First-principles data

compound & space group & functional & result \\
\hline
Mg$_3$Sc & P4/nmm & DFT-r2SCAN & energy above competing phases 13 meV/atom; states at Fermi level 0.37 per eV per atom \\
AcN$_7$P$_2$Si$_2$ & Pmn2$_1$ & DFT-r2SCAN & energy above competing phases -64 meV/atom \\
BaNiAs & Pnma & DFT-r2SCAN & energy above competing phases 28 meV/atom \\
Cu$_7$Ir & Fm$\bar{3}$m & DFT-r2SCAN & energy above competing phases 26 meV/atom; states at Fermi level 0.43 per eV per atom \\